First-principles data

r2SCAN+rVV10 gives polar orthorhombic (Pca21) ZrO2 with Y on 3.12% of the cation sites and H on 1.56% of the anion sites (stress-free, one quasi-random Zr31YO63H cell) an effective coordination number of Y of 6.9, a mean bond length of Y of 2.253 Å, an effective coordination number of Zr of 6.7, a mean bond length of Zr of 2.146 Å, an effective coordination number of O of 3.4 and a mean bond length of O of 2.147 Å.
r2SCAN+rVV10 gives monoclinic ZrO2 of space group P21/c doped with Y (3.12% of cation sites) and Gd (3.12% of cation sites), compensated by vacancies on 1.56% of O sites (fully relaxed Zr30YGdO63 supercell, one special quasi-random structure) an effective coordination number of Y of 6.8, a mean bond length of Y of 2.275 Å, an effective coordination number of Zr of 6.6, a mean bond length of Zr of 2.139 Å, an effective coordination number of Gd of 6.7 and a mean bond length of Gd of 2.293 Å.
r2SCAN+rVV10 gives antipolar Hf0.5Zr0.5O2 (orthorhombic, Pbca, No. 61) with site occupancies of 3.12% Y (cation) and 1.56% H (anion) (fully relaxed Zr16Hf15YO63H supercell, one special quasi-random structure) an effective coordination number of Y of 6.9, a mean bond length of Y of 2.250 Å, an effective coordination number of Hf of 6.9, a mean bond length of Hf of 2.134 Å, an effective coordination number of Zr of 6.8 and a mean bond length of Zr of 2.149 Å.